DFT results

Crystal, Space group, Theory, Result
AlB2-type TaB2, P6/mmm, r²SCAN, "rms displacement at 298 K (Ta, c) 0.061 Å; rms displacement at 298 K (Ta, perpendicular to c) 0.048 Å; rms displacement at 298 K (B, c) 0.064 Å; rms displacement at 298 K (B, perpendicular to c) 0.057 Å"
monoclinic neodymium mercury oxide (Nd2HgO4), C2/m, r²SCAN, "rms displacement at 298 K (Nd, a) 0.070 Å; rms displacement at 298 K (Nd, b) 0.067 Å; rms displacement at 298 K (Nd, c) 0.070 Å; rms displacement at 298 K (Hg, a) 0.077 Å; rms displacement at 298 K (Hg, b) 0.108 Å; rms displacement at 298 K (Hg, c) 0.077 Å"
rhombohedral strontium lanthanum niobium oxide (Sr3LaNb3O12), R3, r²SCAN, "rms displacement at 298 K (O, c) 0.104 Å; rms displacement at 298 K (O, perpendicular to c) 0.097 Å"
monoclinic BaSi7N10, Pc, r²SCAN, "rms displacement at 298 K (Ba, a) 0.104 Å; rms displacement at 298 K (Ba, b) 0.101 Å; rms displacement at 298 K (Ba, c) 0.115 Å; rms displacement at 298 K (Si, a) 0.054 Å; rms displacement at 298 K (Si, b) 0.053 Å; rms displacement at 298 K (Si, c) 0.051 Å"
hexagonal Mg3BN3, P6_3/m, r²SCAN, "rms displacement at 298 K (Mg, c) 0.078 Å; rms displacement at 298 K (Mg, perpendicular to c) 0.066 Å; rms displacement at 298 K (B, c) 0.064 Å; rms displacement at 298 K (B, perpendicular to c) 0.061 Å; rms displacement at 298 K (N, c) 0.072 Å; rms displacement at 298 K (N, perpendicular to c) 0.061 Å"
orthorhombic PbCrO4B, Pnma, r²SCAN+U, "rms displacement at 298 K (Pb, a) 0.088 Å; rms displacement at 298 K (Pb, b) 0.090 Å; rms displacement at 298 K (Pb, c) 0.073 Å; rms displacement at 298 K (Cr, a) 0.072 Å; rms displacement at 298 K (Cr, b) 0.054 Å; rms displacement at 298 K (Cr, c) 0.064 Å"
orthorhombic scandium nickel germanide (ScNiGe), Pnma, r²SCAN, "rms displacement at 298 K (Sc, a) 0.073 Å; rms displacement at 298 K (Sc, b) 0.080 Å; rms displacement at 298 K (Sc, c) 0.078 Å; rms displacement at 298 K (Ni, a) 0.097 Å; rms displacement at 298 K (Ni, b) 0.075 Å; rms displacement at 298 K (Ni, c) 0.075 Å"
AgCu2SbSe4, I-42m, r²SCAN, "rms displacement at 298 K (Se, c) 0.131 Å; rms displacement at 298 K (Se, perpendicular to c) 0.122 Å"
rhombohedral calcium rhodium fluoride (CaRhF6), R-3, r²SCAN, "rms displacement at 298 K (Ca, c) 0.126 Å; rms displacement at 298 K (Ca, perpendicular to c) 0.148 Å; rms displacement at 298 K (Rh, c) 0.108 Å; rms displacement at 298 K (Rh, perpendicular to c) 0.124 Å; rms displacement at 298 K (F, c) 0.167 Å; rms displacement at 298 K (F, perpendicular to c) 0.167 Å"
tetragonal ordered BaHf0.5Ti0.5O3, P4mm, r²SCAN, "rms displacement at 298 K (O, c) 0.085 Å; rms displacement at 298 K (O, perpendicular to c) 0.081 Å"
orthorhombic manganese cobalt germanide (Mn2CoGe), Imm2, r²SCAN, "rms displacement at 298 K (Ge, a) 0.075 Å; rms displacement at 298 K (Ge, b) 0.083 Å; rms displacement at 298 K (Ge, c) 0.087 Å"
BaPt4As6, C2/c, r²SCAN, "rms displacement at 298 K (As, a) 0.066 Å; rms displacement at 298 K (As, b) 0.065 Å; rms displacement at 298 K (As, c) 0.065 Å"